Calculated properties

r²SCAN run on YCoC (P42/mmc, tetragonal), (001) surface, top layer half a layer of Y, then CoC finished: Co magnetic moment (topmost sites, within atomic spheres) = 1.33 Bohr magnetons
r²SCAN run on ZrFe2Si2 (I4/mmm, tetragonal), (103) surface, top layer Fe, then Si finished: Fe magnetic moment (topmost sites, within atomic spheres) = 2.46 Bohr magnetons
r²SCAN run on CeCo2Si2 (I4/mmm, tetragonal), (101) surface, top layer Si, then Co finished: Co magnetic moment (topmost sites, within atomic spheres) = 0.20 Bohr magnetons, Ce magnetic moment (topmost sites, within atomic spheres) = 0.82 Bohr magnetons
r2SCAN+rVV10 run on C16H12MnN2O4 (P-1), (010) surface, ending in half a plane of H over half a plane of H and C finished: Mn magnetic moment (topmost sites, within atomic spheres) = 4.13 Bohr magnetons
r²SCAN run on EuCo2As2 (I4/mmm, tetragonal), (103) surface, top layer Co, then As finished: Co magnetic moment (topmost sites, within atomic spheres) = 1.81 Bohr magnetons, Eu magnetic moment (topmost sites, within atomic spheres) = 6.77 Bohr magnetons
r²SCAN run on CeNiGe2 (Cmcm, orthorhombic), (001) surface, top layer CeNiGe2, then CeNiGe2 finished: Ce magnetic moment (topmost sites, within atomic spheres) = 0.98 Bohr magnetons
r2SCAN+U run on Ba2YFe3O8 (P4/mmm), (103) surface, ending in half a plane of O over O and O finished: Fe magnetic moment (topmost sites, within atomic spheres) = 3.60 Bohr magnetons
r2SCAN+U run on MgFeAlO4 (P4122, tetragonal), (001) surface, top layer half a layer of Mg, then O finished: Fe magnetic moment (topmost sites, within atomic spheres) = 3.87 Bohr magnetons
r²SCAN run on MnFeAl2 (I4/mmm, tetragonal), (112) surface, top layer MnFeAl2, then MnFeAl2 finished: Fe magnetic moment (topmost sites, within atomic spheres) = 2.68 Bohr magnetons, Mn magnetic moment (topmost sites, within atomic spheres) = 3.73 Bohr magnetons
r2SCAN+U run on olivine MnPO4, (010) surface, top layer O, then MnPO2 finished: Mn magnetic moment (topmost sites, within atomic spheres) = 3.29 Bohr magnetons
r²SCAN run on Zr3TiBi2 (Immm, orthorhombic), (001) surface, top layer Zr, then Bi finished: Ti magnetic moment (topmost sites, within atomic spheres) = 1.04 Bohr magnetons
r²SCAN run on Sr2IrO4 (I4/mmm, tetragonal), (101) surface, top layer half a layer of O, then Sr finished: Ir magnetic moment (topmost sites, within atomic spheres) = 0.77 Bohr magnetons